Relaxed structures from a DFT study of Ru at the Σ9 (114)[1-10] symmetric tilt grain boundary in fcc Cu

They can include metastable forms and reference structures, such as a clean host or a free molecule. Learned potentials proposed many of the starting structures, and made any amorphous part.

A periodic cell (Cu215Ru), relaxed in r2SCAN with the first 32 atoms held:
216
Lattice="10.1135 0 0 5.0567 10.727 0 0 0 22.9923" pbc="T T T"
Cu 5.689 7.987 0.037
Cu 8.217 7.987 0.037
Cu 10.745 7.987 0.037
Cu 13.273 7.987 0.037
Cu 3.16 4.641 0.603
Cu 5.689 4.641 0.603
Cu 8.217 4.641 0.603
Cu 10.745 4.641 0.603
Cu 0.632 0.581 1.017
Cu 3.16 0.581 1.017
Cu 5.689 0.581 1.017
Cu 8.217 0.581 1.017
Cu 4.425 6.601 1.585
Cu 6.953 6.601 1.585
Cu 9.481 6.601 1.585
Cu 12.009 6.601 1.585
Cu 0.632 1.237 21.408
Cu 3.16 1.237 21.408
Cu 5.689 1.237 21.408
Cu 8.217 1.237 21.408
Cu 4.425 5.945 21.976
Cu 6.953 5.945 21.976
Cu 9.481 5.945 21.976
Cu 12.009 5.945 21.976
Cu 6.953 10.004 22.389
Cu 9.481 10.004 22.389
Cu 12.009 10.004 22.389
Cu 14.538 10.004 22.389
Cu 1.896 2.623 22.955
Cu 4.425 2.623 22.955
Cu 6.953 2.623 22.955
Cu 9.481 2.623 22.955
Cu 4.424 9.211 2.015
Cu 6.954 9.215 2.01
Cu 9.483 9.211 2.016
Cu 12.01 9.212 2.013
Cu 3.163 2.746 2.141
Cu 5.694 2.744 2.139
Cu 8.216 2.744 2.139
Cu 10.746 2.746 2.141
Cu 3.16 5.034 3.027
Cu 5.691 5.034 3.022
Cu 8.218 5.034 3.023
Cu 10.748 5.033 3.027
Cu 1.898 0.839 3.157
Cu 4.427 0.834 3.159
Cu 6.954 0.838 3.164
Cu 9.482 0.834 3.16
Cu 5.691 7.469 3.573
Cu 8.216 7.469 3.572
Cu 10.746 7.468 3.576
Cu 13.274 7.468 3.576
Cu 1.898 3.256 4.215
Cu 4.434 3.258 4.209
Cu 6.955 3.26 4.22
Cu 9.477 3.256 4.21
Cu 5.694 9.762 4.303
Cu 8.219 9.762 4.303
Cu 10.749 9.763 4.306
Cu 13.276 9.763 4.306
Cu 4.436 5.74 5.035
Cu 6.957 5.732 5.037
Cu 9.479 5.74 5.035
Cu 12.013 5.737 5.043
Cu 3.165 1.408 5.249
Cu 10.749 1.406 5.249
Cu 5.691 1.412 5.253
Cu 8.222 1.411 5.253
Cu 6.957 8.041 5.745
Cu 4.435 8.053 5.742
Cu 9.48 8.054 5.743
Cu 12.014 8.051 5.743
Cu 3.181 3.947 6.213
Cu 10.733 3.945 6.213
Cu 5.696 3.953 6.243
Cu 8.218 3.953 6.243
Cu 6.958 10.355 6.451
Cu 9.484 10.362 6.454
Cu 12.014 10.36 6.454
Cu 14.543 10.36 6.454
Cu 3.186 6.349 7.169
Cu 5.701 6.327 7.188
Cu 8.217 6.326 7.188
Cu 10.731 6.348 7.169
Cu 1.901 2.103 7.279
Cu 4.43 2.103 7.28
Cu 6.958 2.102 7.279
Cu 9.485 2.1 7.279
Cu 5.695 8.618 7.916
Cu 8.225 8.617 7.917
Cu 10.753 8.627 7.918
Cu 13.281 8.628 7.918
Cu 4.448 4.523 8.34
Cu 6.958 4.521 8.339
Cu 9.468 4.521 8.338
Ru 12.015 4.52 8.332
Cu 0.638 0.32 8.472
Cu 3.164 0.321 8.473
Cu 5.692 0.326 8.474
Cu 8.223 0.326 8.474
Cu 3.183 2.588 9.381
Cu 5.698 2.609 9.362
Cu 8.217 2.608 9.362
Cu 10.734 2.587 9.381
Cu 4.433 6.873 9.487
Cu 6.96 6.87 9.486
Cu 9.488 6.87 9.487
Cu 12.017 6.88 9.493
Cu 6.959 9.472 9.909
Cu 9.488 9.475 9.91
Cu 12.015 9.482 9.916
Cu 14.544 9.476 9.91
Cu 3.179 4.764 10.515
Cu 5.696 4.771 10.488
Cu 8.222 4.77 10.489
Cu 10.741 4.76 10.517
Cu 0.633 0.691 10.905
Cu 3.169 0.692 10.905
Cu 5.69 0.711 10.896
Cu 8.225 0.71 10.897
Cu 6.958 2.724 11.546
Cu 5.692 8.1 11.466
Cu 8.225 8.099 11.466
Cu 10.749 8.108 11.472
Cu 13.281 8.109 11.472
Cu 1.901 2.707 11.559
Cu 4.432 2.718 11.554
Cu 9.485 2.715 11.554
Cu 4.437 6.084 12.112
Cu 6.959 6.081 12.099
Cu 9.48 6.083 12.111
Cu 12.015 6.088 12.1
Cu 6.957 10.134 12.524
Cu 9.49 10.14 12.531
Cu 12.013 10.149 12.522
Cu 14.537 10.139 12.531
Cu 3.168 4.122 13.09
Cu 5.694 4.121 13.082
Cu 8.225 4.12 13.082
Cu 10.75 4.121 13.09
Cu 3.164 1.508 13.521
Cu 5.695 1.51 13.525
Cu 8.218 1.508 13.525
Cu 10.75 1.508 13.522
Cu 6.959 7.971 13.646
Cu 12.015 7.978 13.649
Cu 4.431 7.975 13.652
Cu 9.488 7.975 13.652
Cu 4.432 5.687 14.532
Cu 6.961 5.685 14.524
Cu 9.489 5.687 14.533
Cu 12.017 5.689 14.527
Cu 5.694 9.886 14.664
Cu 8.221 9.886 14.664
Cu 10.751 9.887 14.666
Cu 13.276 9.886 14.666
Cu 1.902 3.255 15.078
Cu 4.432 3.256 15.082
Cu 6.959 3.255 15.073
Cu 9.486 3.255 15.082
Cu 5.695 7.461 15.725
Cu 8.223 7.461 15.725
Cu 10.751 7.462 15.729
Cu 13.279 7.461 15.728
Cu 1.898 0.961 15.809
Cu 4.426 0.961 15.808
Cu 6.955 0.962 15.813
Cu 9.484 0.961 15.808
Cu 3.166 4.989 16.544
Cu 5.695 4.988 16.544
Cu 8.222 4.989 16.545
Cu 10.751 4.989 16.544
Cu 6.955 9.313 16.75
Cu 4.427 9.315 16.751
Cu 9.483 9.316 16.752
Cu 12.012 9.315 16.753
Cu 3.163 2.678 17.248
Cu 5.693 2.679 17.249
Cu 8.218 2.679 17.249
Cu 10.748 2.678 17.248
Cu 6.956 6.767 17.745
Cu 12.013 6.768 17.749
Cu 4.428 6.767 17.75
Cu 9.484 6.767 17.751
Cu 0.632 0.368 17.951
Cu 3.159 0.368 17.952
Cu 5.687 0.369 17.954
Cu 8.217 0.368 17.953
Cu 4.427 4.395 18.689
Cu 6.956 4.395 18.69
Cu 9.484 4.395 18.689
Cu 12.012 4.395 18.688
Cu 5.689 8.621 18.771
Cu 8.216 8.621 18.772
Cu 10.745 8.621 18.773
Cu 13.274 8.621 18.773
Cu 1.895 2.103 19.418
Cu 4.423 2.102 19.416
Cu 6.952 2.103 19.421
Cu 9.48 2.101 19.416
Cu 3.161 6.196 19.836
Cu 5.691 6.195 19.835
Cu 8.216 6.195 19.836
Cu 10.746 6.195 19.836
Cu 6.95 10.397 19.968
Cu 9.478 10.396 19.967
Cu 12.008 10.397 19.968
Cu 14.537 10.396 19.966
Cu 4.425 8.108 20.848
Cu 6.952 8.109 20.848
Cu 9.48 8.108 20.848
Cu 12.009 8.109 20.849
Cu 3.162 3.847 20.98
Cu 5.689 3.847 20.98
Cu 8.219 3.847 20.981
Cu 10.747 3.847 20.982

A periodic cell (Cu215Ru), relaxed in r2SCAN with the first 32 atoms held:
216
Lattice="10.1135 0 0 5.0567 10.727 0 0 0 22.9923" pbc="T T T"
Cu 5.689 7.987 0.037
Cu 8.217 7.987 0.037
Cu 10.745 7.987 0.037
Cu 13.273 7.987 0.037
Cu 3.16 4.641 0.603
Cu 5.689 4.641 0.603
Cu 8.217 4.641 0.603
Cu 10.745 4.641 0.603
Cu 0.632 0.581 1.017
Cu 3.16 0.581 1.017
Cu 5.689 0.581 1.017
Cu 8.217 0.581 1.017
Cu 4.425 6.601 1.585
Cu 6.953 6.601 1.585
Cu 9.481 6.601 1.585
Cu 12.009 6.601 1.585
Cu 0.632 1.237 21.408
Cu 3.16 1.237 21.408
Cu 5.689 1.237 21.408
Cu 8.217 1.237 21.408
Cu 4.425 5.945 21.976
Cu 6.953 5.945 21.976
Cu 9.481 5.945 21.976
Cu 12.009 5.945 21.976
Cu 6.953 10.004 22.389
Cu 9.481 10.004 22.389
Cu 12.009 10.004 22.389
Cu 14.538 10.004 22.389
Cu 1.896 2.623 22.955
Cu 4.425 2.623 22.955
Cu 6.953 2.623 22.955
Cu 9.481 2.623 22.955
Cu 4.423 9.214 2.015
Cu 6.952 9.211 2.008
Cu 9.481 9.213 2.015
Cu 12.009 9.213 2.013
Cu 3.162 2.747 2.144
Cu 5.69 2.748 2.145
Cu 8.219 2.747 2.144
Cu 10.747 2.747 2.144
Cu 3.163 5.036 3.025
Cu 5.693 5.037 3.027
Cu 8.219 5.036 3.026
Cu 10.748 5.035 3.024
Cu 1.897 0.836 3.157
Cu 4.427 0.837 3.158
Cu 6.954 0.837 3.159
Cu 9.481 0.837 3.159
Cu 5.69 7.469 3.574
Cu 8.215 7.469 3.574
Cu 10.743 7.473 3.57
Cu 13.276 7.473 3.57
Cu 1.899 3.264 4.221
Cu 4.428 3.265 4.223
Cu 6.956 3.262 4.222
Cu 9.483 3.265 4.223
Cu 5.691 9.763 4.301
Cu 8.219 9.763 4.301
Cu 10.749 9.765 4.311
Cu 13.274 9.766 4.312
Cu 4.43 5.738 5.04
Cu 6.957 5.74 5.044
Cu 9.484 5.737 5.039
Cu 12.014 5.744 5.032
Cu 3.163 1.412 5.241
Cu 5.693 1.41 5.248
Cu 8.221 1.41 5.248
Cu 10.751 1.413 5.242
Cu 9.481 8.05 5.739
Cu 4.434 8.051 5.739
Cu 6.957 8.053 5.747
Cu 12.013 8.051 5.737
Cu 3.162 3.965 6.24
Cu 5.695 3.96 6.245
Cu 8.222 3.96 6.245
Cu 10.755 3.965 6.24
Cu 6.958 10.363 6.448
Cu 9.478 10.365 6.448
Cu 14.552 10.365 6.448
Cu 12.014 10.364 6.465
Cu 3.167 6.335 7.176
Cu 5.693 6.341 7.187
Cu 8.225 6.341 7.186
Cu 10.751 6.333 7.175
Cu 1.903 2.106 7.268
Cu 4.422 2.115 7.264
Cu 6.959 2.104 7.271
Cu 9.496 2.115 7.263
Cu 5.7 8.634 7.921
Cu 8.22 8.633 7.919
Cu 10.738 8.626 7.894
Cu 13.296 8.629 7.893
Cu 4.428 4.541 8.329
Cu 6.96 4.538 8.327
Cu 9.491 4.54 8.329
Cu 12.016 4.534 8.331
Cu 0.648 0.335 8.476
Cu 3.157 0.334 8.475
Cu 5.667 0.351 8.466
Cu 8.253 0.353 8.466
Cu 3.165 2.626 9.347
Cu 5.692 2.634 9.344
Cu 8.225 2.634 9.344
Cu 10.751 2.626 9.347
Cu 4.433 6.89 9.476
Cu 6.96 6.889 9.474
Cu 9.486 6.887 9.474
Cu 12.016 6.875 9.457
Cu 6.96 9.491 9.928
Cu 9.47 9.491 9.926
Ru 12.016 9.485 9.932
Cu 14.563 9.494 9.928
Cu 3.169 4.798 10.471
Cu 5.695 4.799 10.465
Cu 8.225 4.798 10.466
Cu 10.752 4.798 10.472
Cu 0.639 0.739 10.904
Cu 3.164 0.738 10.903
Cu 5.687 0.757 10.913
Cu 8.228 0.757 10.913
Cu 1.902 2.762 11.525
Cu 4.428 2.768 11.529
Cu 6.958 2.776 11.521
Cu 9.489 2.768 11.53
Cu 10.737 8.041 11.486
Cu 13.292 8.044 11.488
Cu 5.695 8.077 11.462
Cu 8.222 8.077 11.461
Cu 4.444 6.052 12.123
Cu 6.959 6.066 12.11
Cu 9.475 6.051 12.124
Cu 12.017 6.052 12.122
Cu 6.957 10.129 12.502
Cu 9.484 10.123 12.501
Cu 12.013 10.128 12.511
Cu 14.542 10.124 12.502
Cu 3.165 4.114 13.102
Cu 5.698 4.108 13.104
Cu 8.219 4.107 13.104
Cu 10.754 4.114 13.101
Cu 3.166 1.506 13.5
Cu 5.693 1.51 13.508
Cu 8.22 1.511 13.507
Cu 10.747 1.506 13.5
Cu 6.96 7.972 13.645
Cu 4.439 7.965 13.654
Cu 9.48 7.964 13.653
Cu 12.016 7.97 13.652
Cu 4.431 5.682 14.541
Cu 6.959 5.685 14.535
Cu 9.488 5.68 14.541
Cu 12.016 5.687 14.543
Cu 5.692 9.889 14.647
Cu 8.223 9.888 14.647
Cu 10.749 9.887 14.654
Cu 13.279 9.887 14.654
Cu 1.902 3.247 15.082
Cu 6.959 3.249 15.09
Cu 4.428 3.253 15.088
Cu 9.49 3.252 15.087
Cu 5.698 7.46 15.73
Cu 8.219 7.459 15.73
Cu 10.748 7.462 15.728
Cu 13.281 7.462 15.729
Cu 1.899 0.958 15.802
Cu 4.426 0.959 15.803
Cu 6.955 0.956 15.801
Cu 9.485 0.958 15.803
Cu 3.164 4.985 16.554
Cu 5.694 4.985 16.552
Cu 8.221 4.985 16.551
Cu 10.752 4.985 16.553
Cu 4.429 9.317 16.744
Cu 6.956 9.319 16.738
Cu 9.481 9.317 16.745
Cu 12.012 9.314 16.743
Cu 3.163 2.674 17.251
Cu 5.69 2.674 17.251
Cu 8.22 2.674 17.251
Cu 10.748 2.674 17.251
Cu 4.428 6.766 17.747
Cu 9.483 6.766 17.748
Cu 6.956 6.764 17.753
Cu 12.012 6.768 17.751
Cu 5.689 0.364 17.948
Cu 8.216 0.364 17.947
Cu 0.633 0.365 17.95
Cu 3.16 0.366 17.951
Cu 4.426 4.392 18.693
Cu 6.955 4.392 18.694
Cu 9.482 4.392 18.692
Cu 12.011 4.393 18.695
Cu 5.691 8.621 18.767
Cu 8.216 8.622 18.767
Cu 10.745 8.623 18.768
Cu 13.275 8.622 18.767
Cu 1.896 2.1 19.418
Cu 4.424 2.099 19.418
Cu 6.952 2.099 19.417
Cu 9.481 2.098 19.418
Cu 3.161 6.195 19.835
Cu 5.688 6.195 19.836
Cu 8.218 6.195 19.837
Cu 10.745 6.196 19.836
Cu 6.952 10.394 19.966
Cu 9.481 10.396 19.967
Cu 12.009 10.395 19.967
Cu 14.536 10.396 19.966
Cu 4.424 8.109 20.845
Cu 6.952 8.108 20.849
Cu 9.48 8.109 20.845
Cu 12.009 8.108 20.846
Cu 3.16 3.846 20.982
Cu 5.688 3.845 20.982
Cu 8.217 3.845 20.982
Cu 10.744 3.846 20.982

A slab (Cu215Ru, net moment 0.5 μB), relaxed in r2SCAN with the first 32 atoms held:
216
Lattice="10.1135 0 0 5.0567 10.727 0 0 0 35.8" pbc="T T F"
Cu 0.633 1.252 16.306
Cu 3.161 1.252 16.306
Cu 5.69 1.252 16.306
Cu 8.218 1.252 16.306
Cu 4.426 5.955 16.878
Cu 6.954 5.955 16.878
Cu 9.482 5.955 16.878
Cu 12.01 5.955 16.878
Cu 6.954 10.02 17.302
Cu 9.482 10.02 17.302
Cu 12.01 10.02 17.302
Cu 14.539 10.02 17.302
Cu 1.897 2.639 17.849
Cu 4.426 2.639 17.849
Cu 6.954 2.639 17.849
Cu 9.482 2.639 17.849
Cu 5.69 8.003 17.95
Cu 8.218 8.003 17.95
Cu 10.746 8.003 17.95
Cu 13.274 8.003 17.95
Cu 3.161 4.656 18.496
Cu 5.69 4.656 18.496
Cu 8.218 4.656 18.496
Cu 10.746 4.656 18.496
Cu 0.633 0.592 18.92
Cu 3.161 0.592 18.92
Cu 5.69 0.592 18.92
Cu 8.218 0.592 18.92
Cu 4.426 6.616 19.492
Cu 6.954 6.616 19.492
Cu 9.482 6.616 19.492
Cu 12.01 6.616 19.492
Cu 5.681 8.278 6.501
Cu 8.209 8.279 6.501
Cu 10.738 8.279 6.501
Cu 13.266 8.279 6.501
Cu 4.417 6.106 6.95
Cu 6.945 6.106 6.95
Cu 9.474 6.106 6.95
Cu 12.002 6.106 6.95
Cu 6.945 10.294 7.476
Cu 9.473 10.295 7.476
Cu 12.002 10.295 7.476
Cu 14.53 10.294 7.476
Cu 3.152 4.061 7.904
Cu 5.68 4.061 7.905
Cu 8.209 4.061 7.904
Cu 10.737 4.061 7.904
Cu 4.416 8.01 8.541
Cu 6.945 8.01 8.541
Cu 9.473 8.01 8.541
Cu 12.001 8.01 8.541
Cu 3.151 1.516 8.58
Cu 5.68 1.516 8.581
Cu 8.209 1.515 8.58
Cu 10.737 1.515 8.581
Cu 4.415 5.664 9.338
Cu 6.944 5.664 9.337
Cu 9.472 5.664 9.337
Cu 12 5.664 9.338
Cu 5.682 9.898 9.589
Cu 8.21 9.897 9.59
Cu 10.739 9.898 9.59
Cu 13.267 9.897 9.59
Cu 1.888 3.264 9.946
Cu 4.416 3.264 9.946
Cu 6.945 3.264 9.946
Cu 9.473 3.264 9.946
Cu 5.681 7.437 10.585
Cu 8.21 7.438 10.585
Cu 10.738 7.437 10.586
Cu 13.266 7.438 10.586
Cu 1.892 0.964 10.775
Cu 4.42 0.964 10.774
Cu 6.949 0.964 10.775
Cu 9.478 0.964 10.775
Cu 3.154 5.005 11.4
Cu 5.682 5.005 11.398
Cu 8.211 5.005 11.399
Cu 10.739 5.005 11.399
Cu 4.422 9.294 11.661
Cu 6.95 9.294 11.661
Cu 9.478 9.294 11.661
Cu 12.007 9.294 11.661
Cu 3.159 2.7 12.144
Cu 5.688 2.7 12.143
Cu 8.216 2.7 12.144
Cu 10.744 2.701 12.144
Cu 4.422 6.78 12.631
Cu 6.951 6.78 12.631
Cu 9.479 6.779 12.632
Cu 12.007 6.78 12.632
Cu 0.633 0.368 12.876
Cu 3.161 0.369 12.876
Cu 5.689 0.369 12.875
Cu 8.218 0.368 12.876
Cu 4.425 4.416 13.567
Cu 6.952 4.416 13.567
Cu 9.481 4.417 13.568
Cu 12.01 4.417 13.568
Cu 5.689 8.623 13.688
Cu 8.218 8.623 13.688
Cu 10.746 8.623 13.689
Cu 13.275 8.623 13.688
Cu 1.899 2.12 14.314
Cu 4.427 2.12 14.314
Cu 6.956 2.12 14.314
Cu 9.484 2.12 14.314
Cu 3.161 6.211 14.731
Cu 5.689 6.211 14.73
Cu 8.217 6.211 14.732
Cu 10.746 6.211 14.732
Cu 6.956 10.402 14.882
Cu 9.484 10.403 14.882
Cu 12.012 10.402 14.882
Cu 14.541 10.402 14.882
Cu 4.425 8.119 15.766
Cu 6.953 8.119 15.766
Cu 9.481 8.119 15.766
Cu 12.01 8.119 15.766
Cu 3.16 3.863 15.871
Cu 5.689 3.862 15.871
Cu 8.217 3.863 15.87
Cu 10.745 3.864 15.872
Cu 4.426 9.23 19.925
Cu 6.953 9.23 19.926
Cu 9.48 9.226 19.927
Cu 12.011 9.226 19.927
Cu 3.161 2.756 20.031
Cu 5.691 2.753 20.033
Cu 8.221 2.756 20.031
Cu 10.748 2.755 20.033
Cu 3.16 5.039 20.916
Cu 5.691 5.037 20.915
Cu 8.223 5.038 20.916
Cu 10.748 5.037 20.915
Cu 1.897 0.85 21.071
Cu 4.424 0.847 21.067
Cu 6.957 0.848 21.068
Cu 9.485 0.849 21.071
Cu 5.691 7.488 21.481
Cu 8.22 7.484 21.482
Cu 10.747 7.48 21.487
Cu 13.275 7.486 21.481
Cu 1.896 3.257 22.112
Cu 4.423 3.258 22.108
Cu 6.956 3.257 22.109
Cu 9.484 3.257 22.113
Cu 5.69 9.783 22.236
Cu 8.214 9.78 22.235
Cu 10.746 9.778 22.221
Cu 13.278 9.782 22.236
Cu 4.425 5.733 22.915
Cu 6.954 5.732 22.915
Cu 9.484 5.731 22.924
Cu 12.007 5.732 22.924
Cu 3.157 1.417 23.173
Cu 5.687 1.415 23.165
Cu 8.218 1.418 23.174
Cu 10.744 1.416 23.18
Cu 4.423 8.06 23.651
Cu 6.951 8.058 23.651
Cu 9.477 8.063 23.653
Cu 12.011 8.065 23.653
Cu 3.158 3.934 24.136
Cu 5.686 3.927 24.129
Cu 8.215 3.933 24.136
Cu 10.743 3.933 24.144
Cu 6.95 10.365 24.409
Cu 9.483 10.367 24.39
Cu 12.002 10.368 24.39
Cu 14.534 10.367 24.411
Cu 3.16 6.329 25.021
Cu 5.685 6.311 25.014
Cu 8.212 6.328 25.02
Cu 10.743 6.335 25.029
Cu 1.896 2.086 25.224
Cu 4.423 2.08 25.214
Cu 6.946 2.08 25.214
Cu 9.475 2.086 25.225
Cu 5.683 8.598 25.843
Cu 10.74 8.633 25.846
Cu 8.213 8.623 25.853
Cu 13.267 8.625 25.853
Cu 4.42 4.525 26.207
Cu 6.949 4.525 26.207
Cu 9.475 4.549 26.215
Cu 12.008 4.549 26.215
Cu 3.192 0.293 26.454
Cu 5.685 0.301 26.454
Cu 8.18 0.294 26.455
Ru 0.632 0.293 26.565
Cu 4.42 6.862 27.214
Cu 6.947 6.861 27.215
Cu 9.47 6.893 27.226
Cu 12.01 6.894 27.226
Cu 3.15 2.648 27.265
Cu 5.683 2.64 27.262
Cu 8.217 2.649 27.266
Cu 10.74 2.695 27.294
Cu 6.976 9.361 27.935
Cu 9.489 9.42 27.9
Cu 11.993 9.421 27.899
Cu 14.507 9.364 27.934
Cu 3.159 4.936 28.328
Cu 5.684 4.922 28.324
Cu 8.209 4.936 28.328
Cu 10.741 4.959 28.335
Cu 3.144 0.745 28.838
Cu 5.682 0.739 28.848
Cu 8.22 0.745 28.84
Cu 0.625 0.777 28.972
Cu 1.9 2.947 29.324
Cu 4.418 2.907 29.303
Cu 6.949 2.907 29.303
Cu 9.466 2.947 29.324

A slab (Cu215Ru, net moment 1.2 μB), relaxed in r2SCAN with the first 32 atoms held:
216
Lattice="10.1135 0 0 5.0567 10.727 0 0 0 35.8" pbc="T T F"
Cu 0.633 1.252 16.306
Cu 3.161 1.252 16.306
Cu 5.69 1.252 16.306
Cu 8.218 1.252 16.306
Cu 4.426 5.955 16.878
Cu 6.954 5.955 16.878
Cu 9.482 5.955 16.878
Cu 12.01 5.955 16.878
Cu 6.954 10.02 17.302
Cu 9.482 10.02 17.302
Cu 12.01 10.02 17.302
Cu 14.539 10.02 17.302
Cu 1.897 2.639 17.849
Cu 4.426 2.639 17.849
Cu 6.954 2.639 17.849
Cu 9.482 2.639 17.849
Cu 5.69 8.003 17.95
Cu 8.218 8.003 17.95
Cu 10.746 8.003 17.95
Cu 13.274 8.003 17.95
Cu 3.161 4.656 18.496
Cu 5.69 4.656 18.496
Cu 8.218 4.656 18.496
Cu 10.746 4.656 18.496
Cu 0.633 0.592 18.92
Cu 3.161 0.592 18.92
Cu 5.69 0.592 18.92
Cu 8.218 0.592 18.92
Cu 4.426 6.616 19.492
Cu 6.954 6.616 19.492
Cu 9.482 6.616 19.492
Cu 12.01 6.616 19.492
Cu 5.681 8.277 6.5
Cu 8.21 8.278 6.5
Cu 10.738 8.278 6.5
Cu 13.266 8.277 6.5
Cu 4.418 6.105 6.949
Cu 6.946 6.105 6.95
Cu 9.474 6.105 6.95
Cu 12.002 6.105 6.95
Cu 6.945 10.294 7.476
Cu 9.473 10.294 7.476
Cu 12.002 10.294 7.476
Cu 14.53 10.294 7.476
Cu 3.152 4.061 7.904
Cu 5.68 4.06 7.904
Cu 8.209 4.06 7.904
Cu 10.737 4.061 7.904
Cu 4.417 8.009 8.54
Cu 6.945 8.009 8.54
Cu 9.473 8.009 8.541
Cu 12.002 8.009 8.541
Cu 3.152 1.515 8.581
Cu 5.68 1.515 8.581
Cu 8.209 1.515 8.58
Cu 10.737 1.515 8.58
Cu 4.415 5.664 9.337
Cu 6.944 5.664 9.337
Cu 9.472 5.664 9.337
Cu 12 5.664 9.338
Cu 5.683 9.897 9.589
Cu 8.21 9.897 9.59
Cu 10.739 9.897 9.59
Cu 13.267 9.897 9.589
Cu 1.888 3.264 9.946
Cu 4.417 3.264 9.946
Cu 6.945 3.264 9.946
Cu 9.474 3.264 9.946
Cu 5.682 7.437 10.585
Cu 8.21 7.437 10.585
Cu 10.739 7.437 10.585
Cu 13.267 7.437 10.585
Cu 1.892 0.964 10.775
Cu 4.421 0.964 10.775
Cu 6.95 0.964 10.775
Cu 9.478 0.964 10.775
Cu 3.154 5.005 11.399
Cu 5.683 5.005 11.398
Cu 8.211 5.005 11.398
Cu 10.739 5.005 11.399
Cu 4.422 9.293 11.661
Cu 6.95 9.293 11.662
Cu 9.479 9.293 11.661
Cu 12.007 9.294 11.661
Cu 3.16 2.7 12.144
Cu 5.688 2.7 12.143
Cu 8.217 2.7 12.143
Cu 10.745 2.7 12.144
Cu 4.423 6.779 12.63
Cu 6.951 6.779 12.632
Cu 9.479 6.779 12.631
Cu 12.008 6.779 12.631
Cu 0.633 0.368 12.876
Cu 3.162 0.368 12.876
Cu 5.69 0.368 12.876
Cu 8.218 0.368 12.876
Cu 4.425 4.417 13.568
Cu 6.954 4.416 13.566
Cu 9.482 4.416 13.568
Cu 12.01 4.416 13.567
Cu 5.689 8.623 13.688
Cu 8.218 8.623 13.689
Cu 10.746 8.623 13.688
Cu 13.275 8.623 13.688
Cu 1.899 2.12 14.314
Cu 4.428 2.12 14.315
Cu 6.956 2.12 14.313
Cu 9.484 2.12 14.315
Cu 3.162 6.211 14.731
Cu 5.69 6.211 14.732
Cu 8.219 6.211 14.731
Cu 10.747 6.211 14.731
Cu 6.956 10.402 14.882
Cu 9.484 10.402 14.882
Cu 12.013 10.402 14.882
Cu 14.541 10.402 14.882
Cu 4.425 8.118 15.766
Cu 6.953 8.119 15.766
Cu 9.482 8.118 15.766
Cu 12.011 8.119 15.766
Cu 3.16 3.863 15.87
Cu 5.689 3.863 15.87
Cu 8.216 3.863 15.871
Cu 10.745 3.863 15.87
Cu 4.425 9.227 19.927
Cu 6.954 9.228 19.927
Cu 9.483 9.228 19.928
Cu 12.01 9.228 19.927
Cu 3.163 2.756 20.031
Cu 5.692 2.756 20.032
Cu 8.218 2.756 20.033
Cu 10.745 2.755 20.032
Cu 3.163 5.04 20.917
Cu 5.692 5.039 20.916
Cu 8.219 5.039 20.916
Cu 10.746 5.04 20.917
Cu 4.426 0.848 21.068
Cu 6.954 0.848 21.068
Cu 9.481 0.847 21.067
Cu 1.897 0.85 21.067
Cu 5.691 7.483 21.483
Cu 8.219 7.482 21.483
Cu 10.748 7.482 21.485
Cu 13.275 7.484 21.485
Cu 1.897 3.262 22.105
Cu 4.427 3.258 22.109
Cu 6.953 3.261 22.113
Cu 9.479 3.259 22.11
Cu 5.69 9.78 22.227
Cu 8.215 9.779 22.227
Cu 10.745 9.78 22.232
Cu 13.273 9.78 22.233
Cu 4.422 5.731 22.926
Cu 6.953 5.731 22.924
Cu 9.484 5.732 22.927
Cu 12.01 5.731 22.926
Cu 3.156 1.417 23.165
Cu 5.686 1.417 23.169
Cu 8.214 1.418 23.17
Cu 10.744 1.418 23.166
Cu 4.425 8.064 23.65
Cu 6.951 8.061 23.652
Cu 9.477 8.064 23.651
Cu 12.008 8.063 23.651
Cu 3.158 3.925 24.132
Cu 5.684 3.932 24.141
Cu 8.215 3.932 24.142
Cu 10.742 3.926 24.133
Cu 6.947 10.367 24.399
Cu 9.47 10.373 24.395
Cu 12.003 10.373 24.398
Cu 14.537 10.373 24.395
Cu 3.158 6.326 25.037
Cu 5.686 6.324 25.026
Cu 8.214 6.324 25.026
Cu 10.742 6.327 25.038
Cu 1.89 2.071 25.216
Cu 4.417 2.075 25.216
Cu 6.947 2.078 25.216
Cu 9.477 2.076 25.216
Cu 10.722 8.648 25.831
Cu 13.283 8.647 25.831
Cu 5.686 8.626 25.852
Cu 8.205 8.626 25.852
Cu 4.418 4.526 26.215
Cu 6.948 4.531 26.216
Cu 9.479 4.527 26.216
Cu 12.005 4.512 26.204
Cu 0.623 0.295 26.463
Cu 3.156 0.295 26.463
Cu 5.682 0.303 26.462
Cu 8.21 0.303 26.462
Cu 4.444 6.876 27.237
Cu 6.947 6.872 27.218
Cu 9.449 6.877 27.238
Cu 3.155 2.639 27.266
Cu 5.682 2.64 27.265
Cu 8.213 2.641 27.265
Cu 10.74 2.639 27.265
Ru 12.004 6.901 27.263
Cu 6.946 9.419 27.895
Cu 9.482 9.413 27.902
Cu 12.003 9.426 27.906
Cu 14.524 9.413 27.902
Cu 3.158 4.922 28.349
Cu 5.683 4.923 28.331
Cu 8.211 4.923 28.332
Cu 10.736 4.922 28.349
Cu 0.623 0.731 28.848
Cu 3.157 0.731 28.848
Cu 5.685 0.735 28.854
Cu 8.207 0.735 28.854
Cu 1.89 2.904 29.306
Cu 4.419 2.903 29.308
Cu 6.947 2.909 29.305
Cu 9.475 2.903 29.308
